{"compound": "trigonal Pd2Ga3", "space_group": "P-3m1", "method": "optB88-vdW", "heat of formation [eV per atom]": -0.49}
{"compound": "orthorhombic TiNbGe", "space_group": "Ima2", "method": "DFT (PBEsol)", "density of states N(E) averaged over approximately E_F ± 0.2 eV [states/eV per atom]": 0.641, "arithmetic mean of the Voigt and Reuss shear moduli [GPa]": 107.2, "aggregate Young's modulus Y (VRH) [GPa]": 265.1, "direction-averaged ω_p [eV]": 3.662, "bulk resistivity × MFP, directional mean [10⁻¹⁶ Ω m²]": 13.29, "isotropic Poisson ratio (VRH)": 0.236}
{"compound": "tetragonal TaVMoRu", "space_group": "P4mm", "system": "biaxially strained by +1.5% in the (100) plane, cell otherwise fixed", "method": "DFT (PBEsol)", "density of states N(E) averaged over approximately E_F ± 0.2 eV [states/eV per atom]": 0.480, "average Fermi velocity [10⁵ m/s]": 3.562, "energy relative to the unstrained structure [meV atom⁻¹]": 12.29, "avg. in-plane stress (+ = tension) [GPa]": 8.569}
{"compound": "rhombohedral Hf3Ta3Sn2", "space_group": "R32", "method": "hybrid DFT (HSE06)", "density of states N(E) averaged over approximately E_F ± 0.4 eV [states/eV per atom]": 0.739, "highest zone-center phonon frequency of the computed cell [cm^-1]": 211.0, "enthalpy of mixing ΔH_mix from the Pm-3n end members Hf3Sn and Ta3Sn [meV atom⁻¹]": 59.20}
{"compound": "cubic CsRbTe", "space_group": "F-43m", "method": "RS-DDH", "computed minimum direct band gap [eV]": 3.739}
{"compound": "Ti2Pt2S7Te", "space_group": "Cm", "method": "DFT (PBEsol)", "computed band-gap energy [eV]": 0.00}
{"compound": "cubic NiCu4Sn", "space_group": "F-43m", "system": "in the unit cell of AuCu4Sn", "method": "MS1", "computed band-gap energy [eV]": 0.00}
{"compound": "CuAgZnSiSe4", "space_group": "I-4", "method": "DFT (r2SCAN)", "cell volume per atom [Å³/atom]": 22.6}